DFT results

r2SCAN+rVV10 gives PdCoBr$_{5}$ (space group C2/c) an E$_{f}$ of -0.4 eV per atom.
r²SCAN gives Ba$_{2}$SiP$_{4}$ (space group I$\bar{4}$2d) a D$_{calc}$ of 3.88 g cm⁻³, an E$_{compound}$ − E$_{competing}$ phases of -44 meV atom⁻¹ and a cohesion energy of 4.14 eV per atom.
r²SCAN gives TiNaF$_{4}$ (space group Pbcn) a D$_{calc}$ of 3.10 g cm⁻³, an E$_{compound}$ − E$_{competing}$ phases of -20 meV atom⁻¹ and a cohesion energy of 5.01 eV per atom.
r²SCAN gives orthorhombic YF3 (space group Pnma) a modulus of rigidity of 55 GPa and a Young's modulus (Y) of 145 GPa.
r²SCAN predicts that BiPd$_{4}$Sb$_{12}$ (space group Im$\bar{3}$) has a modulus of rigidity of 23 GPa and a Young's modulus (Y) of 63 GPa.
r²SCAN gives BeSiN$_{2}$ (beryllium silicon nitride) (space group P4$_{1}$2$_{1}$2) a calculated E$_{gap}$ of 5.7 eV.
r²SCAN gives Rb2Pt3S4 (space group Fmmm) a D$_{calc}$ of 6.42 g cm⁻³, an E$_{compound}$ − E$_{competing}$ phases of -2 meV atom⁻¹ and a cohesion energy of 4.23 eV per atom.
r²SCAN predicts that OsRe (space group Pmma) (treated as non-magnetic) has an E$_{f}$ of -0.1 eV per atom.
r²SCAN gives Au$_{3}$Y$_{2}$Si (space group Cm) a modulus of rigidity of 44 GPa and a Young's modulus (Y) of 117 GPa.
r²SCAN predicts that GaNiFe$_{6}$ (space group Fm$\bar{3}$m) has an E$_{f}$ of 0.0 eV per atom.
PBE gives Zn$_{3}$Gd (space group Pnma) a maximum magnetic moment on an individual atom of 7.02 Bohr magnetons, a magnetization of 1.12 T, an absolute spin polarisation at the Fermi level of 33 % and a magnetic energy difference ΔE = E$_{other}$ − E$_{FM}$ (lowest-energy other order) of 5 meV per magnetic atom.
r2SCAN+U gives WMnKF$_{6}$ (space group P4mm) an E$_{f}$ of -2.8 eV per atom.